Calculated properties

* amorphous 4:2:3 indium-gallium-zinc oxide, O atom (bonded to 2 In, 1 Ga and 1 Zn; to 2 In and 1 Ga without the defect; 3.83 Å from the defect) at interstitial H (charge +1; as a hydroxyl; nearest metals Zn at 2.3 Å, In at 2.4 Å, Ga at 2.5 Å, Zn at 2.7 Å and In at 3.0 Å): r²SCAN (remark: not checked against measurements; a learned potential made the glass; includes a lasting rearrangement of the glass; without the cell's charged background, about 0.2 eV higher per unit of positive charge; with the core hole its sign may differ) initial-state O 1s core-level binding energy shift relative to the O average in the defect-free film 0.46 eV, O 1s BE shift (initial state only, same atom, defective minus pristine) 0.76 eV
* AsIn in F-43m, cubic, coherent twin interface on the (111) plane, a rotation twin, with 10×10²⁰ free electrons per cm³: HSE06 on r2SCAN geometries (remark: not checked against measurements; the cell has little or no gap) planar fault energy 21.2 mJ/m²
* GaInO4Zn in P2/m, monoclinic, (Mg(Zn) + Zn(Ga)) complex, Ga and Zn ordered in rows, charge 0, spin 1/2, about C1 symmetry, nucleus: Zn with 4 O at 1.94 to 1.99 Å, part of the defect, 2.54 Å from the atom with the most spin: HSE06 (remark: the isotropic part lacks core polarization) a_iso(⁶⁷Zn) -19.0 MHz, Zn-67 anisotropic HFCC A_dip (A∥ = A_iso + 2A_dip) 2.05 MHz
* lone Fe atom on substrate-free pristine single-layer graphene: HSE06+rVV10 on r2SCAN+rVV10 geometries (remark: not checked against measurements; assumes that the spin changes freely) E_b for penetration through the sheet, from the landing site 8.39 eV
* bare Ru(10-10), removal of one surface atom as Ru(g), 0.92 nm² cell: rev-vdW-DF2//r2SCAN+rVV10 (remark: not checked against measurements; an upper bound; its electronic state is in doubt; r2SCAN+rVV10's magnetism here may be an artefact) ΔE_removal at the most favorable site found, with any ligands drawn from the surface 8.22 eV
* amorphous Si3N4 with 4.3 NH2 and 4.3 NH per nm², reaction N-H* + MoO2Cl2 → N-MoO2Cl* + HCl at a full inhibitor layer of benzoic acid (bound by PhCOOH + NH2* → C7H5O2* + NH3; 4.3 per nm²), 1.16 nm² cell: HSE06-D3(BJ)//r2SCAN+rVV10 (remark: not checked against measurements; an unconfirmed saddle; its edge-sharing tetrahedra may be unusually reactive; one patch of a glass that a learned potential made; the slab has a lower form) E_TS relative to the separated reactants 1.87 eV, reaction barrier from the adsorbed state 2.38 eV
* tetragonal ZrO2:Y,Ta (P42/nmc, 6.25% Y and 6.25% Ta relative to all cations), clamped to the polar phase's (001) plane at 0% biaxial strain, in its own lowest orientation, one quasi-random Zr28Y2Ta2O64 cell: r2SCAN+rVV10 (remark: not checked against measurements) pseudocubic lattice parameter, shortest axis 5.069 angstrom, intermediate pseudocubic lattice parameter 5.090 angstrom, long-axis lattice parameter of the pseudocubic cell 5.274 angstrom
* a-SiO2 (4.1 OH/nm²), reaction imidazole → N2C3H3* + H* (by N-H scission, opening one of the surface's Si-O bonds), 1.45 nm² cell, gas at 10 Pa: transition-state theory on rev-vdW-DF2//r2SCAN+rVV10 (remark: this method missed its lab check on sticking probabilities; one patch of a glass that a learned potential made; the slab has a lower form; with estimated vibrations) log10(k/s⁻¹) from the adsorbed state at 250 °C -9.8
* monoclinic HfO2 in P21/c, Fe on Hf's site, charge -2, spin 2, about C1 symmetry, nucleus: O with 2 Hf at 1.96 to 2.05 Å and 1 Fe at 2.09 Å, 2.09 Å from the atom with the most spin: HSE06 ¹⁷O HFC principal value A_ii (lowest in magnitude) -8.51 MHz, ¹⁷O principal hyperfine coupling constant (middle by magnitude) -9.44 MHz, ¹⁷O A-tensor eigenvalue of largest magnitude -14.5 MHz, core contribution to the ¹⁷O Fermi contact term 1.01 MHz
* AlN in P63mc, (11-20) surface, wurtzite structure, 18.6 Å slab, relaxed in the 1×1 cell, cut between atomic planes 1.55 Å apart, with Al and N outermost on both sides, for the N atom 1.53 Å below the outermost atom: r²SCAN outward displacement from the ideal bulk position 0.01 angstrom, displacement parallel to the surface from the ideal bulk site 0.01 angstrom, q_Bader -2.42 e, minimum N-Al distance 1.854 angstrom
* bare WC(0001), ending in W versus methylated amorphous SiO2 (a model of SiOCH), with 2.8 Si-CH3 and 1.4 OH per nm², initial uptake of bis(ethylcyclopentadienyl)ruthenium after the inhibitor aniline (100 Pa; a full layer wherever it stays), precursor at 10 Pa: transition-state theory on r2SCAN+rVV10 (no better than guessing on published processes) (remark: this method missed its lab check on sticking probabilities; first steps on ideal surfaces, not a film's selectivity; one patch of a glass that a learned potential made; the limits are for a further step that takes 1 s or no time; the slab may have a lower form; this approach missed its lab check on selectivity; uptake on SiOCH is rough; uptake on WC(0001) may be too high) log₁₀ of uptake rate on WC(0001) over SiOCH (lower limit, 150 °C) 10.7, upper-bound log10 uptake-rate ratio WC(0001)/SiOCH at 150 °C 14.6
* the reaction Ni(acac)2(g) + 2 SiH2I2(g) → NiSi2(s) + 3 C2H2(g) + 4 CO(g) + 4 H2(g) + 4 HI(g), acac: acetylacetonate: rev-vdW-DF2 (remark: this method missed its lab check, putting depositions too far uphill) ΔE_elec of reaction 14.60 eV, Gibbs free energy of reaction at 200 °C and 1 bar partial pressure of each gas 4.90 eV, Gibbs free energy of reaction at 300 °C and 1 bar partial pressure of each gas 3.20 eV, Gibbs free energy of reaction at 400 °C and 1 bar partial pressure of each gas 1.50 eV